Computed values

AcGaSe2 (P21/m) was studied in r2SCAN+rVV10, where its conduction-band effective mass 14° off the bc-plane normal equals 0.40 m0, its electron effective mass along a direction 14° from [001] equals 0.43 m0 and its electron effective mass m_e* along the b direction equals 0.72 m0. Within DFT (r2SCAN), Ta4C2PS (P-6m2) is found to have a V_zz(C) of 0.37 ×10²¹ V/m², a (V_xx − V_yy)/V_zz at the C site of 0.00, a V_zz(P) of -0.09 ×10²¹ V/m², a (V_xx − V_yy)/V_zz at the P site of 0.00, a V_zz(S) of 4.33 ×10²¹ V/m² and a (V_xx − V_yy)/V_zz at the S site of 0.00. NdYbSe3 (Cmcm) was studied in r2SCAN+rVV10, where its elastic stiffness C11 equals 130 GPa, its elastic stiffness C12 equals 39.8 GPa, its elastic stiffness C13 equals 39.7 GPa, its elastic stiffness C22 equals 84.1 GPa, its elastic stiffness C23 equals 59.9 GPa and its elastic stiffness C33 equals 107 GPa. Mo6Co7 (R-3m) was studied in DFT (r2SCAN), where its R(450 nm) equals 58 %, its R(550 nm) equals 59 %, its R(633 nm) equals 64 % and its R(650 nm) equals 65 %. Within r2SCAN+rVV10 shifted to the HSE06 gap, C10H7F3N2O2S (P-1) is found to have a direct absorption edge (α = 1 μm⁻¹) of 3.62 eV, a calculated onset–gap separation (E_onset − E_gap) of 0.01 eV, a direct absorption edge (α = 10 μm⁻¹) of 3.62 eV, an α at 589 nm (direct transitions only) of 0.00 per μm and a limiting efficiency of a 0.5-micrometre-thick solar cell based on the direct absorption spectrum of 0.8 %. ZrIr4Zn2Ge (P4/mmm) was studied in DFT (r2SCAN), where its formation energy equals -0.53 eV atom⁻¹. CsS3 (P-1) was studied in r2SCAN+rVV10 shifted to the HSE06 gap, where its real part of the refractive index at 589 nm with the electric field 15° off the a axis equals 2.04, its n at 589 nm along the indicatrix axis 14° from the crystallographic c axis equals 2.16 and its refractive index at 589 nm in a direction 15° from the b axis equals 2.59. Rb2SrPbCl6 (P21/c) was studied in r2SCAN+rVV10, where its V_zz(Rb) equals -1.87 ×10²¹ V/m², its (V_xx − V_yy)/V_zz at the Rb site equals 0.46, its absolute value of eQV_zz/h at the rubidium nucleus equals 6.04 MHz, its highest Rb NQR frequency equals 3.13 MHz, its V_zz(Sr) equals 0.72 ×10²¹ V/m² and its (V_xx − V_yy)/V_zz at the Sr site equals 0.75. Ba4SnSb (I41/amd) was studied in DFT (r2SCAN), where its 5s-projected electron count per Sb site in the occupied bands equals 1.8, its centre of gravity of the occupied Sb 5s states with respect to the Fermi energy equals -9.03 eV, its 5p-projected electron count per Sb site in the occupied bands equals 4.9 and its centre of gravity of the occupied Sb 5p states with respect to the Fermi energy equals -2.31 eV. Within r2SCAN+rVV10, Ag5Br4Cl2 (C2/m) is found to have a 400–700 nm absorption cross section per volume of a sphere in water in the small-particle limit of 1.8 μm²/μm³ and a 700–1350 nm absorption cross section per volume of a sphere in water in the small-particle limit of 7.6 μm²/μm³. Mg6NiIn2 (P-62m) was studied in DFT (r2SCAN), where its unscreened intraband plasma energy equals 5.32 eV, its unscreened plasma energy (minimum over polarisation directions) equals 5.10 eV, its first (lowest) plasmon energy equals 11.58 eV, its plasmonic quality factor −ε_1/ε_2 at 633 nm equals 0.66, its percentage of solar radiation absorbed by an opaque slab equals 25 % and its fraction of daylight transmitted by a 10-nm-thick film equals 14 %. Within DFT (r2SCAN), Pd12Au3Ga (P4/mmm) is found to have a volume of 15.3 Å3/atom. LuO(NO3) (Aem2) was studied in r2SCAN+rVV10, where its effective mass of electrons equals 3.00 m0. Within DFT (r2SCAN), LaMgSn (P4/nmm) is found to have a V_zz(La) of 4.47 ×10²¹ V/m², a (V_xx − V_yy)/V_zz at the La site of 0.00, an absolute value of eQV_zz/h at the lanthanum nucleus of 22.2 MHz, a highest La NQR frequency of 4.77 MHz, a V_zz(Mg) of -0.55 ×10²¹ V/m² and a (V_xx − V_yy)/V_zz at the Mg site of 0.00. Within r2SCAN shifted to the HSE06 gap, La3WO6Cl3 (P63/m) is found to have a direct absorption edge (α = 1 μm⁻¹) of 4.62 eV, a calculated onset–gap separation (E_onset − E_gap) of 0.06 eV, a direct absorption edge (α = 10 μm⁻¹) of 4.94 eV, an α at 589 nm (direct transitions only) of 0.00 per μm and a limiting efficiency of a 0.5-micrometre-thick solar cell based on the direct absorption spectrum of 0.0 %. InGa3Sn2 (Cmmm) was studied in DFT (r2SCAN), where its distance between the nearest gallium and tin atoms equals 3.10 Å and its distance between the nearest indium and gallium atoms equals 3.10 Å. Within DFT (r2SCAN), ScMgAl2 (P4/mmm) is found to have a mean Bader charge on scandium atoms of 1.26 e, a mean Bader charge on magnesium atoms of 1.47 e and a mean Bader charge on aluminum atoms of -1.36 e. MnPd4In3 (P4/mmm) was studied in DFT (r2SCAN), where its ε″ (interband, 3 eV) equals 8.3 and its ε″ (interband, 5 eV) equals 7.4. OsO2F3 (Pc) was studied in r2SCAN+rVV10, where its modulus of rigidity (G) equals 15.0 GPa, its Young's modulus of elasticity equals 36.9 GPa, its Poisson's ratio equals 0.23, its crystal density equals 6.03 g cm⁻³, its bulk modulus equals 22.5 GPa and its elastic anisotropy index Aᵁ equals 0.58. ZnB4O7 (Cmcm) was studied in DFT (r2SCAN), where its electron density-of-states effective mass equals 0.69 m0, its 300 K effective density of conduction-band states N_C equals 1.4e+19 cm^-3, its energy difference between the first and second conduction bands equals 0.40 eV, its hole effective mass equals 1.6 m0, its m*_DOS,h equals 2.5 m0 and its effective DOS N_v (T = 300 K) equals 9.7e+19 cm^-3. K4Y3InS8 (R-3m) was studied in r2SCAN+rVV10, where its volume equals 25.1 Å3/atom. TaH2 (Fm-3m) was studied in DFT (r2SCAN), where its optical dielectric constant (real part, 633 nm) equals -2.1 and its imaginary part of the dielectric function at 633 nm equals 16. CaRu2GaC (Cmcm) was studied in DFT (r2SCAN), where its V_zz(Ca) equals 0.72 ×10²¹ V/m², its (V_xx − V_yy)/V_zz at the Ca site equals 0.15, its absolute value of eQV_zz/h at the calcium nucleus equals 0.708 MHz, its highest Ca NQR frequency equals 0.151 MHz, its V_zz(Ru) equals 4.23 ×10²¹ V/m² and its (V_xx − V_yy)/V_zz at the Ru site equals 0.60. Within DFT (r2SCAN), Ca2RhAg (Fm-3m) is found to have an ε″ (interband, 3 eV) of 4.4 and an ε″ (interband, 5 eV) of 3.4.